Computed values

According to Stillinger-Weber (force field), Zn₄S₂SeTe in P3m1 (+4.5% uniaxial strain along [0001]) has a cell volume per atom of 23 Å3/atom.

According to PBE, tetragonal yttrium oxychloride (+4.5% biaxial strain in the (110) plane) (remark: without LO-TO splitting) has an ω_max(Γ) of 522 cm⁻¹.

According to PBE, HfN (hafnium nitride) in P6₃/mmc (+1.6% uniaxial strain along [0001]) (remark: without LO-TO splitting) has an ω_max(Γ) of 612 cm⁻¹.

At the PBEsol level, B20 RuGe in P2₁3 shows a length of lattice vector a of 4.827 Å, a crystallographic density Dx of 10.26 g/cm^3, a mean nearest-neighbour distance of 2.445 Å and a minimum distance from Ru to any other atom of 2.445 Å. As measured, it has a = 4.846 Å (FeSi type, x-ray diffraction).

At the PET-OMat-S (machine-learned potential) level, HfMoN₂ in P-6m2 (remark: without LO-TO splitting) shows an ω_max(Γ) of 600 cm⁻¹.

According to PBEsol, ZrPt₇Si₅Ge₃ in Pm has a ⟨dNN⟩ (Zr site, 10-fold coordination) of 2.853 Å.

According to PBEsol, a sheet of WSe2 has a mean nearest-neighbour distance of 2.523 Å, a thickness excluding van der Waals radii of 3.349 Å, a length of lattice vector a of 3.268 Å and a ⟨dNN⟩ (Se site, 3-fold coordination) of 2.523 Å.

According to r²SCAN, TaNbAs2 in Imm2 has a cell volume per atom of 17 Å3/atom.

According to PBEsol, ordered Hf₀.₇₅Ti₀.₂₅O₂ in Cmmm has a cell volume per atom of 10 Å3/atom.

At the PBE level, Nb₂C (diniobium carbide) in P-3m1 shows a formation energy per atom of -0.6 eV atom⁻¹. As measured, Nb2C (phase not stated) has a formation enthalpy of -45.4 kcal/mol (298 K).

At the PBE level, ordered Ga₀.₅Al₀.₅P in P3m1 (+1% uniaxial strain along [0001], other dimensions held) shows a hole effective mass mh* harmonically averaged over directions of 0.304 m_e, an energy difference ΔE with respect to the unstrained lattice of 1.104 meV/atom and a uniaxial stress σ (positive in tension) of 1.681 GPa.

According to PBEsol, Ge3SiO8 in R-3 (-2% biaxial strain in the (10-10) plane) has a cell volume per atom of 8 Å3/atom.

According to PET-OMAD-S (machine-learned potential), Hf4ZrN5 in R-3m (+2% biaxial strain in the (010) plane) has a cell volume per atom of 12 Å3/atom.

According to PBEsol, Pb₂ZrTiO₆ (PZT 50/50) in I4/m (-1% biaxial strain in the (110) plane) has a length of lattice vector a of 5.648 Å, a c lattice constant of 8.038 Å, a crystallographic density Dx of 8.412 g/cm^3, a mean nearest-neighbour distance of 2.096 Å, a minimum first-shell distance around O of 1.943 Å and a d_max from O to its first coordination shell of 2.099 Å.

According to PBE, Na₂YAuF₆ in Fm-3m has a formation energy per atom of -2.5 eV atom⁻¹.

At the SevenNet-0 (machine-learned potential) level, ZrVIrSi₂ in I-4m2 shows a bulk modulus of 176 GPa.